First-principles data

Formula  Space group  Method  Remark  Result
La0.5Y0.5ScO3–SrZr0.5Hf0.5O3 heterointerface, (001) orientation, at the in-plane lattice constant of La0.5Y0.5ScO3  -  a dielectric-dependent hybrid + SOC  this method failed a lab check: barrier for electrons  conduction band offset Ec(SrZr0.5Hf0.5O3) − Ec(La0.5Y0.5ScO3) -0.766 eV
Hf2SnC MAX phase  -  r2SCAN+rVV10  -  net magnetization 0.00 Bohr magnetons per atom
EuTi2Sb2O  P4/mmm  r²SCAN  -  largest atomic magnetic moment 6.92 μ_B; magnetic polarization J 0.55 T; absolute DOS spin polarization at EF 27 %; energy of the lowest non-ferromagnetic order relative to the ferromagnetic state 13 meV per magnetic atom
MgO (100)/RbYS2 (0001)  -  r2SCAN+rVV10 with HSE06 band edges  -  valence band offset Ev(MgO) − Ev(RbYS2) -3.92 eV; conduction band offset Ec(MgO) − Ec(RbYS2) -0.445 eV
CsBr (110)/Cu2O (110), coincidence cell 2  -  r2SCAN+rVV10 with HSE06 band edges  -  valence band offset Ev(CsBr) − Ev(Cu2O) -2.22 eV; conduction band offset Ec(CsBr) − Ec(Cu2O) 1.40 eV
P6/mmm TaB2(10-12) on C2/m In2Si2O7(010)  -  r2SCAN+rVV10  -  d_min (film–substrate) 1.94 Å; interfacial dipole 0.256 eV
cubic LaAlO3 (110) grown on InGaSb2 (100) [zincblende (110)]  -  r2SCAN+rVV10  -  work per unit area to separate the interface into two free surfaces 0.644 J/m2; d_min (film–substrate) 1.90 Å; interfacial dipole -0.274 eV
hexagonal La (0001) grown on monoclinic HfO2 (10-1)  -  r2SCAN+rVV10  -  d_min (film–substrate) 2.32 Å; interfacial dipole 0.314 eV
Tl (0001)/ML InSe contact  -  r2SCAN+rVV10 with HSE06 band edges  this method failed a lab check: a barrier's change between two contacts, against spectra  Ec − EF at the interface 0.0568 eV; EF − Ev at the interface 2.36 eV
Pmn21 Cu2ZnSiS4(010) on Pnma MoO3(100)  -  r2SCAN+rVV10  -  work per unit area to separate the interface into two free surfaces 0.279 J/m2; d_min (film–substrate) 2.94 Å; interfacial dipole -1.40 eV
YPd3 (111)/Ba3Nb2O8 (0001) interface  -  r2SCAN+rVV10 with HSE06 band edges  this method failed a lab check: a barrier's change between two metals on one substrate  Ec − EF at the interface 1.09 eV; EF − Ev at the interface 5.10 eV
Ag(111) on NaF(110) (rock salt structure)  -  r2SCAN+rVV10  -  separation between the metal and substrate slabs 2.63 Å
HfSiO4 (100)/CdSnP2 (101)  -  r2SCAN+rVV10 with HSE06 band edges  -  valence band offset Ev(HfSiO4) − Ev(CdSnP2) -3.92 eV; conduction band offset Ec(HfSiO4) − Ec(CdSnP2) 2.17 eV
F-43m ZnS(110) on Pnma LaFeO3(001), fit 2  -  r2SCAN+rVV10  -  work per unit area to separate the interface into two free surfaces 1.17 J/m2; d_min (film–substrate) 1.98 Å; interfacial dipole 1.43 eV
Pa-3 SrN2O6(100) on P-4m2 Ga2AsP(001) [zincblende (100)]  -  r2SCAN+rVV10 with HSE06 band edges  -  valence band offset Ev(SrN2O6) − Ev(Ga2AsP) -4.40 eV; conduction band offset Ec(SrN2O6) − Ec(Ga2AsP) -0.375 eV
Li2CN2 (101) grown on SrCaSn (001)  -  r2SCAN+rVV10  -  work per unit area to separate the interface into two free surfaces 0.472 J/m2; d_min (film–substrate) 2.59 Å; interfacial dipole -1.32 eV
P63/mmc Mg(0001) on P63/m Si3N4(10-10)  -  r2SCAN+rVV10 with HSE06 band edges  this method failed a lab check: a barrier's change between two metals on one substrate  Ec − EF at the interface 3.16 eV; EF − Ev at the interface 2.64 eV
Ni2Si (001) grown on MgB9N (10-11)  -  r2SCAN+rVV10  -  d_min (film–substrate) 1.85 Å; interfacial dipole 0.379 eV
Fm-3m Pt(111) on P63/mmc CrSb(0001), fit 2  -  r2SCAN+rVV10  -  work per unit area to separate the interface into two free surfaces 3.55 J/m2; d_min (film–substrate) 2.40 Å; contact potential 2.40 eV
a-ZrO2 with a Co3Pb metal gate  -  r²SCAN  a learned potential made the glass  electrode work function (WF) after interface cleavage 4.10 eV; rigid work of separation 0.206 J/m2
BaBi2O4  C2/m  G0W0 with spin-orbit coupling  -  calculated E_gap 4.32 eV
Cmc21 Ca3Ti2O7(100) on P63mc PbI2(0001) [4H polytype]  -  r2SCAN+rVV10  -  work per unit area to separate the interface into two free surfaces 0.266 J/m2; d_min (film–substrate) 3.32 Å; interfacial dipole 0.0119 eV
In (101) grown on Co2FeSi (100), coincidence cell 3  -  r2SCAN+rVV10  -  work per unit area to separate the interface into two free surfaces 3.04 J/m2; d_min (film–substrate) 2.58 Å; contact potential -0.316 eV
Im-3m W(110) on Pm-3m PrHg(110)  -  r2SCAN+rVV10  -  work per unit area to separate the interface into two free surfaces 2.98 J/m2; d_min (film–substrate) 2.86 Å; contact potential 1.64 eV